DFT results

trigonal Rb₂YScS₄ [P-3m1]
functional: MS-PBEl
harmonic mean of the directional hole effective masses: 0.715 m0

monoclinic HgZn₂CdTe₄ [Pm]
functional: GLLB-SC
harmonic mean of the directional hole effective masses: 0.155 m0

trigonal GeAs₄STe₆ [P-3m1]
functional: r²SCAN+rVV10
harmonic mean of the directional hole effective masses: 0.236 m0

tetragonal RbNaLi₂Se₂ [P4mm]
functional: DFT-r2SCAN
remark: doubtful
harmonic mean of the directional hole effective masses: 0.986 m0